Calculated properties

According to DFT-r2SCAN, an H atom (of a hydroxyl; nearest O at 0.971 and 2.42 Å; its O has Ga at 1.87 Å (which has 4 O), In at 2.25 Å (6 O)) at interstitial H (charge +1; as a hydroxyl; nearest metals Ga at 2.3 Å, In at 2.8 Å, Ga at 3.0 Å, Zn at 3.1 Å and Ga at 3.2 Å) in amorphous 1:4:1 indium-gallium-zinc oxide (remark: such values missed their lab check, which had only other elements; a learned potential made the glass; includes a lasting rearrangement of the glass) has a ²H NMR quadrupolar coupling parameter C_Q of 0.283 MHz and a η_Q of 0.11. According to HSE06 on r2SCAN geometries, an H atom (neighbours Ga at 1.62 Å (which has 3 O), Ga at 1.86 Å (3 O); nearest O at 2.53 and 2.63 Å) at an O vacancy holding two H (charge +2; as one H on metal and a hydroxyl; the missing O was bonded to 1 In and 2 Ga; nearest metals Ga at 1.8 Å, Ga at 1.9 Å, In at 2.5 Å, Ga at 3.2 Å and Ga at 3.6 Å) in amorphous In-Ga oxide (In:Ga = 1:5) (remark: such values missed their lab check, which had only other elements; a learned potential made the glass) has a ²H NMR quadrupolar coupling parameter C_Q of 0.078 MHz and a η_Q of 0.26. According to HSE06 on r2SCAN geometries, an H atom (of a hydroxyl; nearest O at 1.005 and 2.85 Å; its O has Ga at 1.89 Å (which has 4 O), Zn at 2.14 Å (5 O), In at 2.27 Å (5 O); H at 1.286 Å) at two interstitial H from a split H2 (charge 0; as one H on metal and a hydroxyl; the metals nearest to either H are Zn at 1.7 Å, Zn at 1.8 Å, Ga at 2.3 Å, Zn at 2.5 Å and In at 2.7 Å) in amorphous 1:3:6 indium-gallium-zinc oxide (remark: such values missed their lab check, which had only other elements; a learned potential made the glass) has a ²H NMR quadrupolar coupling parameter C_Q of 0.197 MHz and a η_Q of 0.06. According to HSE06 on r2SCAN geometries, an H atom (of a hydroxyl; nearest O at 0.979 and 2.13 Å; its O has In at 2.16 Å (which has 6 O), In at 2.30 Å (5 O), In at 2.37 Å (6 O)) at interstitial H (charge +1; as a hydroxyl; nearest metals In at 2.5 Å, In at 2.5 Å, In at 2.6 Å, In at 3.1 Å and Ga at 3.3 Å) in amorphous 3:2:1 indium-gallium-zinc oxide (remark: such values missed their lab check, which had only other elements; a learned potential made the glass) has a ²H NMR quadrupolar coupling parameter C_Q of 0.259 MHz and a η_Q of 0.06. According to DFT-r2SCAN, an H atom (of a hydroxyl; nearest O at 0.990 and 1.83 Å; its O has In at 2.16 Å (which has 6 O), In at 2.17 Å (5 O), In at 2.33 Å (5 O)) at interstitial H (charge +1; as a hydroxyl; nearest metals In at 2.6 Å, In at 2.6 Å, In at 2.7 Å, Zn at 2.8 Å and Zn at 2.9 Å) in amorphous In-Zn-O with In:Zn = 2:1 (remark: such values missed their lab check, which had only other elements; a learned potential made the glass) has a ²H NMR quadrupolar coupling parameter C_Q of 0.222 MHz and a η_Q of 0.03. According to HSE06 on r2SCAN geometries, an H atom (of a hydroxyl; nearest O at 1.010 and 1.61 Å; its O has Zn at 2.03 Å (which has 3 O), Zn at 2.10 Å (3 O), Zn at 2.10 Å (4 O)) at interstitial H (charge -1; as a hydroxyl; nearest metals Zn at 2.5 Å, Ga at 2.7 Å, Zn at 2.7 Å, In at 2.9 Å and In at 2.9 Å) in amorphous 2:1:3 indium-gallium-zinc oxide (remark: such values missed their lab check, which had only other elements; a learned potential made the glass; it may ionize in a larger cell; metals trap two of the electrons, and in HSE06 such forms are almost never as stable as charge +1; includes a lasting rearrangement of the glass) has a ²H NMR quadrupolar coupling parameter C_Q of 0.174 MHz and a η_Q of 0.03. According to DFT-r2SCAN, an H atom (of a hydroxyl; nearest O at 1.022 and 1.54 Å; its O has Ga at 1.90 Å (which has 4 O), Zn at 2.03 Å (4 O), Zn at 2.15 Å (5 O)) at interstitial H (charge -1; as a hydroxyl; nearest metals Ga at 2.3 Å, Zn at 2.4 Å, Zn at 2.5 Å, Zn at 2.6 Å and In at 2.6 Å) in a-InGaZnO4 obtained at a quenching rate of 3 K ps⁻¹ (remark: such values missed their lab check, which had only other elements; a learned potential made the glass; it may ionize in a larger cell; metals trap two of the electrons, and in HSE06 such forms are almost never as stable as charge +1) has a ²H NMR quadrupolar coupling parameter C_Q of 0.142 MHz and a η_Q of 0.14. At the LAK on r2SCAN geometries level, an H atom (neighbours Zn at 1.63 Å (which has 3 O), Zn at 1.68 Å (3 O); nearest O at 2.86 and 2.86 Å) at an O vacancy holding one H (charge +1; as H on metal; the missing O was bonded to 1 Ga and 2 Zn; nearest metals Zn at 1.7 Å, Zn at 1.9 Å, Ga at 2.4 Å, Zn at 2.8 Å and Zn at 2.8 Å) in amorphous Ga-Zn-O with Ga:Zn = 1:5 (remark: such values missed their lab check, which had only other elements; a learned potential made the glass) shows a ²H NMR quadrupolar coupling parameter C_Q of 0.066 MHz and a η_Q of 0.42.